## TaNbC in P31m, no. 157
GGA-PBEsol results
formation energy: -0.6 eV per atom